DFT results

HSE06 run on Mn2Ga3 (P4/m), (100) surface, 9.0 Å film finished: electronic density of states near the Fermi level (within about 0.2 eV) = 0.329 states/eV per atom, near-EF spin polarization = -20.92 %, largest local magnetic moment (spin contribution) = 4.237 μ_B
HSEsol run on BiPd9Nb2 (P4/mmm, No. 123) finished: electronic density of states near the Fermi level (within about 0.4 eV) = 0.465 states/eV per atom
HSE06 run on Mg2Hg4S2Te3Se (P1) finished: bulk elastic modulus = 45 GPa
r²SCAN run on Ag3Au2, (0001) surface slab, about 12 Å thick ({111} on the underlying cubic axes) finished: electronic density of states near the Fermi level (within about 0.2 eV) = 0.285 states/eV per atom
optB88-vdW run on FeLaSi2(100) surface (Cmcm, No. 63), 10.3 Å film finished: magnetic moment = 0.41 μB/atom
r²SCAN+D3(BJ)-ATM run on In3Se2S2 (C2/m) finished: electronic density of states near the Fermi level (within about 0.2 eV) = 0.177 states/eV per atom
r²SCAN run on Sn2Ni3CuSb (Cm, No. 8) finished: E_f = -0.09 eV atom⁻¹
PBEsol run on Zn2Cd3Se4Te (Imm2, No. 44), neutral Cd monovacancy (VCd) (next to 2 Se and 2 Te), 30-atom cell, from the pure elements (remark: doubtful: it relaxed to a cell whose proportions differ from the given one's by over 8%) finished: ΔEf = 2.05 eV
r²SCAN+SOC run on Bi3PS3 (P21/m), Sb substituting for S (site 2 of 3), 1 in 12 finished: theoretical ε(lowest unoccupied) − ε(highest occupied) = 0.000 eV
r²SCAN+SOC run on C54 Al2Ru, In substitutional on Al (InAl), 1 in 32 (remark: doubtful: it includes the strain energy of another functional's geometry) finished: ΔE_sub = 1.66 eV
MACE-MPA-0 (machine-learned potential) run on Ni8Co2MnFe (P-31m, No. 162) finished: E_f = -0.01 eV atom⁻¹
r²SCAN run on Cu7Co(010) surface (P2_1/m, No. 11), 6.2 Å film (remark: doubtful) finished: work function φ = 4.39 eV
optPBE-vdW run on VNb2TaN4(11-20) surface (P3m1, No. 156), 4.3 Å film finished: work function φ = 4.08 eV
HISS run on Ni4Pd3Co(100) surface (I4/mmm, No. 139), 7.4 Å film finished: theoretical bandgap energy = 0.00 eV
r²SCAN run on TiHfS2Se2 (Pm, No. 6) (remark: doubtful: it includes the strain energy of another functional's geometry) finished: E_f = -1.53 eV atom⁻¹
HSE06 run on GaCuZr (Imm2, No. 44), neutral Ga monovacancy (VGa), 24-atom cell, from the pure elements (remark: doubtful: it includes the strain energy of another functional's geometry) finished: ΔEf = 3.20 eV
HSE06 run on Cd5SSeTe3 (P1, No. 1), In substitutional on Cd (InCd) (next to 1 S, 2 Se and 1 Te), 1 in 15 (remark: doubtful: it includes the strain energy of another functional's geometry) finished: ΔE_sub = 1.13 eV
HSE06 run on Sr2AuSb (Fm-3m), (110) surface, 11.0 Å film finished: electron affinity χ = 2.64 eV
vdW-DF-cx run on Pt3TeS4Se (R3, No. 146) (remark: doubtful: it includes the strain energy of another functional's geometry) finished: E_f = -0.38 eV atom⁻¹
vdW-DF3-opt1 run on zirconium(IV) oxide (ZrO2) (C2/m, No. 12), (010)-oriented surface, 7.4 Å film finished: ionisation energy = 6.44 eV
rVV10 run on InSb3S2Te4 (P1, No. 1), neutral Te monovacancy (VTe) (next to 1 S, 3 Sb and 2 Te), 30-atom cell finished: avg. 1NN radial relaxation around the defect (+ outward, − inward) = -0.077 angstrom, largest displacement magnitude among host-lattice atoms = 0.342 angstrom
LDA run on IrCs2Cl4Br2 (I4/mmm, No. 139) finished: magnetic moment = 0.11 μB/atom
TM run on Zn2Cu4Y (I4/mmm, No. 139), neutral Y-on-Cu antisite defect (YCu), 28-atom cell finished: electronic density of states near the Fermi level (within about 0.4 eV) = 0.401 states/eV per atom
r²SCAN run on CoFeP4 (P2/m, No. 10), neutral P monovacancy (VP) (next to 1 Co, 2 Fe and 1 P), 24-atom cell finished: electronic density of states near the Fermi level (within about 0.4 eV) = 0.244 states/eV per atom, near-EF spin polarization = 12.99 %, total magnetic moment per cell = 2.652 μ_B, largest local magnetic moment (spin contribution) = 0.935 μ_B